Simulation summary

trigonal ordered In<sub>0.5</sub>Al<sub>0.5</sub>P (P3m1), at 4 GPa / PET-OMat-S+D3(BJ) (machine-learned potential) / V/N 22 Å3/atom
Hg3STe2 (Cc) / Stillinger-Weber (force field) / V/N 31 Å3/atom
orthorhombic MgPt<sub>5</sub> (Cmmm), uniaxially strained by +1.5% along [100] / r2SCAN / V/N 15 Å3/atom
Ti2Ir2RhPt3 (Fmmm) / HSEsol / V/N 14 Å3/atom
rhombohedral ordered Cs<sub>1.5</sub>Na<sub>1.5</sub>P (R-3m) / PBEsol+D3 / V/N 36 Å3/atom
InAl2N3 (Cc) / r2SCAN+SOC / V/N 12 Å3/atom
trigonal ordered Hf<sub>0.5</sub>Zr<sub>0.5</sub>SeTe (P3m1) / optB88-vdW / V/N 29 Å3/atom
rhombohedral CaBi<sub>2</sub>SnO<sub>6</sub> (R3), uniaxially strained by -0.5% along [11-20] / HSE06 / V/N 15 Å3/atom